DFT (r2SCAN) run on ScMg2Ga3 (space group P4/mmm, no. 123) finished: unscreened plasma energy of free electrons = 6.14 eV, least unscreened plasma energy over polarisations = 5.41 eV, lowest plasmon = 13.71 eV, plasmonic quality −ε1/ε2 at 633 nm = 0.50, sunlight absorbed by an opaque piece = 28 %, daylight through a 10 nm film = 17 %
DFT (r2SCAN) run on Y6Rh2In (space group Immm) finished: unscreened plasma energy of free electrons = 1.58 eV, least unscreened plasma energy over polarisations = 1.37 eV, lowest plasmon = 11.97 eV, plasmonic quality −ε1/ε2 at 633 nm = 0.04, sunlight absorbed by an opaque piece = 44 %, daylight through a 10 nm film = 25 %
DFT (r2SCAN) run on ordered Hf0.5Zr0.5 (space group Pmma, no. 51) finished: unscreened plasma energy of free electrons = 4.06 eV, least unscreened plasma energy over polarisations = 3.91 eV, lowest plasmon = 16.68 eV, sunlight absorbed by an opaque piece = 40 %, daylight through a 10 nm film = 16 %, width of hyperbolic range = 0.00 eV
DFT (r2SCAN) run on ScTi2Co2 (space group P4/mbm) finished: unscreened plasma energy of free electrons = 2.46 eV, least unscreened plasma energy over polarisations = 2.09 eV, lowest plasmon = 14.30 eV, sunlight absorbed by an opaque piece = 43 %, daylight through a 10 nm film = 19 %, width of hyperbolic range = 0.00 eV
DFT (r2SCAN) run on FePd2Ag (space group R3m) finished: unscreened plasma energy of free electrons = 6.52 eV, least unscreened plasma energy over polarisations = 5.56 eV, plasmonic quality −ε1/ε2 at 633 nm = 0.39, sunlight absorbed by an opaque piece = 33 %, daylight through a 10 nm film = 27 %, width of hyperbolic range = 0.00 eV
DFT (r2SCAN) run on Mg2PdZn3 (space group R-3m, no. 166) finished: unscreened plasma energy of free electrons = 6.44 eV, least unscreened plasma energy over polarisations = 5.85 eV, lowest plasmon = 11.70 eV, plasmonic quality −ε1/ε2 at 633 nm = 0.64, sunlight absorbed by an opaque piece = 29 %, daylight through a 10 nm film = 23 %
DFT (r2SCAN) run on La6CuAl (space group I4/mmm, no. 139) finished: unscreened plasma energy of free electrons = 2.53 eV, least unscreened plasma energy over polarisations = 1.97 eV, lowest plasmon = 10.92 eV, plasmonic quality −ε1/ε2 at 633 nm = 0.39, sunlight absorbed by an opaque piece = 36 %, daylight through a 10 nm film = 22 %
DFT (r2SCAN) run on Mg5Pd6Au (space group Immm, no. 71) finished: unscreened plasma energy of free electrons = 5.78 eV, least unscreened plasma energy over polarisations = 5.05 eV, plasmonic quality −ε1/ε2 at 633 nm = 0.68, sunlight absorbed by an opaque piece = 31 %, daylight through a 10 nm film = 34 %, width of hyperbolic range = 0.00 eV
DFT (r2SCAN) run on Ca3Y3Ni4 (space group Amm2) finished: unscreened plasma energy of free electrons = 2.30 eV, least unscreened plasma energy over polarisations = 2.10 eV, lowest plasmon = 8.14 eV, plasmonic quality −ε1/ε2 at 633 nm = 0.26, sunlight absorbed by an opaque piece = 39 %, daylight through a 10 nm film = 28 %
DFT (r2SCAN) run on Y6Mg5Zn (space group Cmmm, no. 65) finished: unscreened plasma energy of free electrons = 3.06 eV, least unscreened plasma energy over polarisations = 3.00 eV, lowest plasmon = 11.65 eV, plasmonic quality −ε1/ε2 at 633 nm = 0.14, sunlight absorbed by an opaque piece = 45 %, daylight through a 10 nm film = 29 %
DFT (r2SCAN) run on HfVRh4Zn2 (space group P4/mmm) finished: unscreened plasma energy of free electrons = 2.61 eV, least unscreened plasma energy over polarisations = 2.49 eV, lowest plasmon = 15.21 eV, sunlight absorbed by an opaque piece = 45 %, daylight through a 10 nm film = 21 %, width of hyperbolic range = 0.00 eV
r2SCAN+rVV10 run on Ca2RhSb2 (space group C2/m, no. 12) finished: unscreened plasma energy of free electrons = 2.68 eV, least unscreened plasma energy over polarisations = 2.20 eV, lowest plasmon = 13.94 eV, sunlight absorbed by an opaque piece = 56 %, daylight through a 10 nm film = 37 %, width of hyperbolic range = 0.00 eV